Calculated properties

HfZr2N3 (I4/mmm) was studied in r²SCAN, where its density of states within about 0.2 eV of the Fermi level equals 0.303 states/eV per atom.